Computed values

Within r²SCAN, Sb_N at the ESF on the (0001) plane in GaN (P63mc) (in the q = 0 charge state) is found to have a Q_Bader(Sb), site nearest the fault plane of -0.67 e, a nearest-neighbor distance of Sb on the site nearest the fault plane of 2.364 angstrom, a Bader charge of Sb far from the fault of -0.71 e, a nearest-neighbor distance of Sb far from the fault of 2.37 angstrom and a relaxation volume at a bulk-like site far from the fault plane of 24.5 Å³.

Sb solute atom at an Al lattice site near the I2 SF on (0001) of AlN (P63mc) (in the q = 0 charge state) was studied in r²SCAN, where its Q_Bader(Sb), site nearest the fault plane equals 1.46 e, its nearest-neighbor distance of Sb on the site nearest the fault plane equals 2.088 angstrom, its Bader charge of Sb far from the fault equals 1.51 e, its nearest-neighbor distance of Sb far from the fault equals 2.097 angstrom and its relaxation volume at a bulk-like site far from the fault plane equals 12.5 Å³.

Within r²SCAN, Sb on N's site at the I2 stacking fault on (0001) in InN (P63mc) (charge 0) is found to have a Q_Bader(Sb), site nearest the fault plane of -0.72 e, a nearest-neighbor distance of Sb on the site nearest the fault plane of 2.617 angstrom, a Bader charge of Sb far from the fault of -0.76 e, a nearest-neighbor distance of Sb far from the fault of 2.619 angstrom and a relaxation volume at a bulk-like site far from the fault plane of 26.0 Å³.

Au-site Sb at the (111) ISF in Au (Fm-3m) was studied in r2SCAN (VASP), where its Q_Bader(Sb), site nearest the fault plane equals 0.7 e, its distance from Sb on the site closest to the fault plane to its nearest Au neighbor equals 2.959 angstrom, its distance of the Sb atom from its nominal position when occupying the site nearest the fault plane equals 0.02 angstrom, its Bader charge of Sb far from the fault equals 0.7 e, its shortest nearest-neighbour distance d(Sb–Au) at a site remote from the fault equals 2.952 angstrom and its distance of the Sb atom from its ideal site in the bulk-like region far from the fault equals 0.00 angstrom.

Within r2SCAN+rVV10, one Sb atom on free-standing pristine monolayer 1T-PtS2 (where it lands) is found to have a QTAIM charge of Sb of 0.83 e, a m_Hirshfeld(Sb) of 0.52 Bohr magnetons, a net magnetic moment (spin) of 1 Bohr magnetons, a minimum Sb–S separation of 2.40 angstrom and a minimum Sb–Pt separation of 2.61 angstrom.

Within r²SCAN, one Sb interstitial in FSG (SiOF) with 7% F (charge +1 e, most stable site in each amorphous cell, cell-averaged) (remark: the glass is a bond-switching model) is found to have a QTAIM charge of Sb of 0.86 e and a net magnetic moment (spin) of 2 Bohr magnetons.

Within r2SCAN+rVV10, one Sb atom on a free-standing 1H-MoSe2 sheet with an O impurity on one Se site of the upper surface (binding site reached from above the sheet) is found to have a QTAIM charge of Sb of 0.14 e, a m_Hirshfeld(Sb) of 2.52 Bohr magnetons, a net magnetic moment (spin) of 3 Bohr magnetons and a minimum Sb–O separation of 2.92 angstrom.

one Sb atom on free-standing monolayer 1T-PtSe2 with one Se vacancy in the upper face (where it lands from below) was studied in r2SCAN+rVV10, where its QTAIM charge of Sb equals 0.74 e, its m_Hirshfeld(Sb) equals 0.39 Bohr magnetons, its net magnetic moment (spin) equals 1 Bohr magnetons, its minimum Sb–Se separation equals 2.54 angstrom and its minimum Sb–Pt separation equals 2.64 angstrom.